First-principles data

1. an O vacancy near the interface of Al2O3 on GaN(0001), 3.6 Å into the amorphous Al2O3 from interface 1, the Ga face, (0001), of GaN against Al2O3, at a site bonded to 3 Al: r²SCAN (remark: one site in one model; a lower structure may be missing; the same calculation in HSE06 missed its lab check) E(+2/0) − E<sub>V</sub>, with E<sub>V</sub> of GaN 2.07 eV
2. N vacancy near the SiO<sub>2</sub>/GaN interface, polar faces of GaN, d = 1.3 Å into GaN, interface 1: Ga-polar GaN(0001)/SiO<sub>2</sub>: HISS (remark: one site in one model; the defect moves or rebonds away from this site; includes a wider rearrangement of the stack; its rebonding leaves an atom further out short of a bond; the same calculation in HSE06 missed its lab check) E(+3/+1) − E<sub>V</sub>, with E<sub>V</sub> of GaN 2.28 eV